Computed values

Task: estimate the optB88-vdW//rev-vdW-DF2 result for the reaction HfHCpN* → HfH(Cp)* + N* on Hf/N-terminated HfN(100) (remark: the same calculation in rev-vdW-DF2 missed its lab check).
Answer: transition-state energy relative to the adsorbed reactant 2.76 eV

Q: What does rev-vdW-DF2 give for the reaction Al(CH3)2Cl2* → Al(CH3)Cl2* + CH3* on Al/Cu-terminated θ-CuAl2(101) (remark: this method missed its lab check; DFT didn't follow the whole path)?
A: The transition-state energy relative to the adsorbed reactant is 0.73 eV.

Task: estimate the rev-vdW-DF2 result for TaCl5(a) → TaCl4(a) + Cl(a) on Si-terminated TaSi2(10-12) predosed to a coverage of 13.8 H atoms/nm² (lateral cell area: 1.53 nm²) (remark: this method missed its lab check on clean surfaces' barriers; the surface itself rearranges).
Answer: transition-state energy relative to the adsorbed reactant 0.97 eV

Task: estimate the rev-vdW-DF2 result for HCOOH* dissociation to HCOO* and H* on the Ir(211) surface at a Cp precoverage of 1.6 nm⁻² (lateral cell area: 1.82 nm²) (remark: this method missed its lab check on clean surfaces' barriers).
Answer: transition-state energy relative to the adsorbed reactant 0.14 eV and reverse reaction barrier with respect to separately adsorbed products 1.35 eV

Task: estimate the optB88-vdW//rev-vdW-DF2 result for Rh(CH2CHCH2)* dissociation to Rh(CH2CHCH)* + H* at the (100) surface of rhodium (remark: the same calculation in rev-vdW-DF2 missed its lab check).
Answer: transition-state energy relative to the adsorbed reactant 0.42 eV

Q: What does optB88-vdW//rev-vdW-DF2 give for the reaction [CH3][N]1[SiH]2[N]([CH3])[C]12[CH3]* → [CH3][N]1[Si]2[N]([CH3])[C]12[CH3]* + H* on Ni/Si-terminated NiSi(010) (axes b < a < c) (remark: the same calculation in rev-vdW-DF2 missed its lab check; a pose with a barely broken bond is lower; it probably has a faster way to split)?
A: The transition-state energy relative to the adsorbed reactant is 0.62 eV.

Task: estimate the rev-vdW-DF2 result for the surface reaction RuF5(a) → RuF4(a) + F(a) on the Al termination of RuAl(100) in the presence of 14.9 preadsorbed Al atoms per nm² (lateral cell area: 1.07 nm²) (remark: this method missed its lab check on clean surfaces' barriers; the surface itself rearranges; it may split as it lands; the layer is metastable; further bonds break past the saddle).
Answer: transition-state energy relative to the adsorbed reactant 0.02 eV

Q: What does RPBE//rev-vdW-DF2 give for the reaction SiBr3CH3* → SiBr2CH3* + Br* on Si-terminated Mo5Si3(110) (remark: an adsorbed state has a lower form, perhaps behind a barrier; DFT didn't follow the whole path; the reactant is unbound in this method, so this means little)?
A: The transition-state energy relative to the adsorbed reactant is 0.83 eV.

Q: What does optB88-vdW//rev-vdW-DF2 give for bond cleavage in adsorbed SiCl3OH yielding SiCl2OH* + Cl* on the Mo/Si termination of tetragonal MoSi2(110) (remark: the same calculation in rev-vdW-DF2 missed its lab check)?
A: The transition-state energy relative to the adsorbed reactant is 0.01 eV and the energy of the activated complex relative to the reactant in the gas phase is -1.75 eV.

Task: estimate the RPBE//rev-vdW-DF2 result for MoOCl3* → MoCl3* + O* on Mo(110) precovered with 7.1 CH3/nm² (lateral cell area: 1.12 nm²) (remark: the layer rearranges into a higher form than its reference, and a lower one may exist; the saddle has no imaginary mode on a rigid slab; further bonds break past the saddle).
Answer: transition-state energy relative to the adsorbed reactant 0.50 eV

Task: estimate the rev-vdW-DF2 result for adsorbed CH3NH2 → adsorbed CH2NH2 + adsorbed H on η2-CuAl(001) with Al/Cu termination, lattice axes labelled so that b < c < a (remark: this method missed its lab check).
Answer: transition-state energy relative to the adsorbed reactant 1.49 eV and energy of the activated complex relative to the reactant in the gas phase 0.14 eV

Q: What does optB88-vdW//rev-vdW-DF2 give for the reaction SiH3CH3* → SiH2CH3* + H* on Si-terminated tetragonal WSi2(112) precovered with 14.5 Si per nm² (1.24 nm² cell) (remark: the same calculation in rev-vdW-DF2 missed its lab check on clean surfaces' barriers; the surface itself rearranges; the layer rearranges into a lower form than its reference; an adsorbed state may be short-lived; the search may have missed a lower arrangement of the layer)?
A: The transition-state energy relative to the adsorbed reactant is 0.40 eV.

Task: estimate the rev-vdW-DF2 result for the reaction AlH2(EtCp)* → AlH2* + (EtCp)* on Al-terminated Ni2Al3(10-11) (remark: this method missed its lab check; an adsorbate's ring lies on the surface, and has nearly left its metal).
Answer: transition-state energy relative to the adsorbed reactant 0.49 eV

Task: estimate the rev-vdW-DF2 result for the reaction Si3H8* → SiH3SiH2* + SiH3* on Si-terminated C54-TiSi2(111) precovered with 3.9 (Cp) per nm² (lateral cell area: 1.82 nm²) (remark: this method missed its lab check on clean surfaces' barriers; it may split as it lands; the layer has a lower arrangement that the search missed; the saddle has no imaginary mode on a rigid slab; the layer rearranges into a higher form than its reference, and a lower one may exist; DFT didn't follow the whole path).
Answer: transition-state energy relative to the adsorbed reactant 2.30 eV

Task: estimate the optB88-vdW//rev-vdW-DF2 result for Ta(CH3O)4* dissociation to Ta(CH3O)3* and CH3O* on the Al-terminated Al3Ta(110) surface at a precoverage of 10.8 O nm⁻² (lateral cell area: 1.4 nm²) (remark: the same calculation in rev-vdW-DF2 missed its lab check on clean surfaces' barriers; the surface itself rearranges; the layer rearranges into a lower form than its reference; the layer has a lower arrangement that the search missed; the barrier may be too high, as the path starts above the reactants' lowest state; the saddle has no imaginary mode on a rigid slab; counts from the reactant's rearranged layer; the barrier may be too low, as DFT didn't follow the whole path).
Answer: transition-state energy relative to the adsorbed reactant 1.20 eV

Q: What does r²SCAN+rVV10//rev-vdW-DF2 give for the reaction Ni(CH2CHCH2)(Cp)* → Ni(CH2CHCH2)* + (Cp)* on Al/Ni-terminated NiAl(110) precovered with 10.7 H per nm² (lateral cell area: 0.94 nm²) (remark: the same calculation in rev-vdW-DF2 missed its lab check on clean surfaces' barriers; a lower path may have been missed; DFT didn't follow the whole path)?
A: The transition-state energy relative to the adsorbed reactant is 1.00 eV and the energy of the activated complex relative to the reactant in the gas phase is 0.39 eV.

Q: What does rev-vdW-DF2 give for the reaction ZrCp2Cl* → ZrCpCl* + (Cp)* on Al-terminated D023-ZrAl3(110) (remark: this method missed its lab check; the barrier may be far too high, as the path may not begin at the reactant's lowest pose)?
A: The transition-state energy relative to the adsorbed reactant is 0.75 eV.

Q: What does optB88-vdW//rev-vdW-DF2 give for AlCl3(a) → AlCl2(a) + Cl(a) on Al-terminated Al3Ti(110) predosed to a coverage of 15.0 F atoms/nm² (lateral cell area: 1.4 nm²) (remark: the same calculation in rev-vdW-DF2 missed its lab check on clean surfaces' barriers; the surface itself rearranges; the layer rearranges into a lower form than its reference; an adsorbed state may be short-lived; the saddle has no imaginary mode on a rigid slab; counts from the reactant's rearranged layer; may include a further rebuilding of the surface)?
A: The transition-state energy relative to the adsorbed reactant is 0.53 eV.

Q: What does rev-vdW-DF2 give for cleavage of SiH2Cl2* into SiHCl2* + H* on a CoSi2(111) slab terminated by Si and pre-covered by 0.7 iPr-dad per nm² (1.49 nm² cell, iPr-dad: 1,4-diisopropyl-1,4-diazabutadiene) (remark: this method missed its lab check on clean surfaces' barriers; the saddle is mainly another motion than the bond's breaking)?
A: The transition-state energy relative to the adsorbed reactant is 0.36 eV, the reverse reaction barrier with respect to separately adsorbed products is 1.53 eV and the energy of the activated complex relative to the reactant in the gas phase is -0.08 eV.

Task: estimate the r²SCAN+rVV10//rev-vdW-DF2 result for the dissociation of adsorbed O2 into 2 O adatoms on Ru(0001) with PF3 preadsorbed at 2.9 nm⁻² (lateral cell area: 1.02 nm²) (remark: the same calculation in rev-vdW-DF2 missed its lab check on clean surfaces' barriers; an adsorbed state may be short-lived; the saddle is mainly another motion than the bond's breaking).
Answer: transition-state energy relative to the adsorbed reactant 0.20 eV

Q: What does rev-vdW-DF2 give for Si3H8(ads) → SiH3SiHSiH3(ads) + H(ads) on HfSi(210) (Si termination, b < c < a setting) (remark: this method missed its lab check; an adsorbate has partly split; the barrier may be too low, as DFT didn't follow the whole path)?
A: The transition-state energy relative to the adsorbed reactant is 0.70 eV.

Task: estimate the optB88-vdW//rev-vdW-DF2 result for the elementary step CH2CHCH2(ads) → CH2CHCH(ads) + H(ads) on SiCl-precovered (5.7 nm⁻²) δ-Ni2Si(100) with Ni termination, indexed in the b < a < c setting (lateral cell area: 1.05 nm²) (remark: the same calculation in rev-vdW-DF2 missed its lab check on clean surfaces' barriers; the layer rearranges into a higher form than its reference, and a lower one may exist).
Answer: transition-state energy relative to the adsorbed reactant 1.46 eV, reverse reaction barrier with respect to separately adsorbed products 0.96 eV and change in transition-state energy from the clean surface, with both energies relative to the gas 0.84 eV

Q: What does rev-vdW-DF2 give for MoOCl4* → MoOCl3* + Cl* over Si-terminated Mo3Si(110) in the presence of 3.0 N(CH3)2 per nm² (lateral cell area: 1.35 nm²) (remark: this method missed its lab check on clean surfaces' barriers; the layer rearranges into a higher form than its reference, and a lower one may exist)?
A: The transition-state energy relative to the adsorbed reactant is 0.22 eV, the energy of the activated complex relative to the reactant in the gas phase is -2.88 eV and the change in transition-state energy from the clean surface, with both energies relative to the gas is 0.53 eV.

Q: What does RPBE//rev-vdW-DF2 give for O elimination from adsorbed CH3C(O)CHC(CH2)O to adsorbed CH3C(O)CHCCH2 on Si-terminated PtSi(011) (lattice axes b < a < c) carrying 15.8 preadsorbed Si/nm² (lateral cell area: 1.58 nm²) (remark: the surface itself rearranges; the layer rearranges into a higher form than its reference, and a lower one may exist; the search may have missed a lower arrangement of the layer; the barrier may be too low, as DFT didn't follow the whole path)?
A: The transition-state energy relative to the adsorbed reactant is 0.57 eV and the reverse reaction barrier with respect to separately adsorbed products is 0.99 eV.